Crystal, Symmetry, Case, Method, Remark, Result
MgZn2O3, Pmm2, "Ag substituting for Zn (site 3 of 3), 6.25% Ag", PBEsol+D3(BJ), -, total spin magnetic moment of the cell 0.999 μ_B; highest spin moment of any atom 0.278 μ_B
wurtzite MgTe, P63mc, "neutral Mg vacancy, 36-atom cell", r²SCAN+D4, -, total spin magnetic moment of the cell 2 μ_B; highest spin moment of any atom 0.227 μ_B
ordered W0.5Mo0.5Se1.5Te0.5, No. 156, "neutral Mo vacancy defect (Vac_{Mo}) (next to 6 Se), 36-atom cell", LDA, doubtful, total spin magnetic moment of the cell 0.365 μ_B; highest spin moment of any atom 0.071 μ_B
C15 TiCo2, Fd-3m, "Mo substituting for Ti, 1 in 8", PBE, doubtful, total spin magnetic moment of the cell 2.991 μ_B
MgCdZn2O4, R3m, "N substituting for O (next to 4 Zn), under +0.75% of biaxial strain in the (0001) plane (on the ordered crystal's own axes), 25% N", PBE, doubtful, total spin magnetic moment of the cell 0.358 μ_B; highest spin moment of any atom 0.170 μ_B
ordered BaZr0.5Ti0.5O3, No. 225, "neutral O vacancy defect (Vac_{O}) (site 2 of 3), 30-atom cell", PBEsol, doubtful, total spin magnetic moment of the cell 0.083 μ_B
AlBN2, No. 160, "neutral Al vacancy defect (Vac_{Al}), 28-atom cell", LDA, -, total spin magnetic moment of the cell 3 μ_B; highest spin moment of any atom 0.297 μ_B
Ba3W2O9, R-3c, "K substituting for Ba, 1 in 6", LDA, -, total spin magnetic moment of the cell 0.929 μ_B; highest spin moment of any atom 0.141 μ_B
ZnAl2Se4, No. 82, "neutral Zn vacancy defect (Vac_{Zn}), 35-atom cell", PBE+D3, -, total spin magnetic moment of the cell 2 μ_B; highest spin moment of any atom 0.220 μ_B
SnSi5C6, No. 157, "neutral C vacancy defect (Vac_{C}) (site 3 of 3), 36-atom cell", TASK, doubtful, total spin magnetic moment of the cell 0.221 μ_B; highest spin moment of any atom 0.019 μ_B
ScGa2AlN4, P-42m, "C substituting for N, 6.25% C", PBEsol, -, total spin magnetic moment of the cell 1 μ_B; highest spin moment of any atom 0.349 μ_B
ordered Ge0.5Si0.5O2, No. 20, "P substituting for O (P_{O}) (site 1 of 2), 1 in 16", PBE+D3(BJ), -, total spin magnetic moment of the cell 1 μ_B; highest spin moment of any atom 0.376 μ_B